DFT results

When orthorhombic HfNbSi4W2 (Pmm2, #25) is calculated with AM05 (remark: doubtful: it includes the strain energy of another functional's geometry), the E_form is -0.3 eV atom⁻¹.
When NiAs-type CrSb (P63/mmc) (+1.2% biaxial strain in the (10-10) plane) is calculated with DFT (PBEsol), the total magnetic moment per atom is 1.3 Bohr magnetons per atom.
We ran PBE0 on hexagonal CGe (P6_3/mmc, #194) (at 1 GPa) and found that its calculated electronic band gap is 1.6 eV.
We ran r2SCAN meta-GGA on tetragonal Mo3N4Ta3 (P4mm, #99) (remark: without LO-TO splitting) and found that its highest phonon wavenumber at q = 0 (without LO–TO splitting) is 613 1/cm.
When monoclinic Nb2O8TaV (P2/m, #10) (-0.5% biaxial strain in the (100) plane) is calculated with DFT (PBE), the a-axis lattice constant is 4.865 angstrom, the unit cell dimension c is 9.642 angstrom, the mass per unit volume is 6.477 g/cm³, the mean distance to the closest neighbouring atom is 1.973 angstrom and the lattice strain perpendicular to the (100) planes is 0.597 %.
We ran HSE06@PBE on orthorhombic ordered CsBaCl1.5Br1.5 (Pmm2, #25) and found that its calculated electronic band gap is 5.3 eV.
When AlN (+1.5% uniaxial strain along [11-20], other dimensions held) is calculated with DFT (PBEsol), the static εr is 9. When unstrained AlN (P63mc) is measured, the static permittivity is 8.9.
We ran r2SCAN meta-GGA on K2Co3Ge5O14 (P-1) and found that its total magnetic moment per atom is 0.4 Bohr magnetons per atom.